Crystal	Method	Remark	Formation energy E_f [eV]
threefold-coordinated oxygen vacancy adjacent to La in polar HfO2 at Δμ(O) = −2 eV	VASP (PBEsol, Makov-Payne)	Fermi level 2 eV below the conduction edge	2.47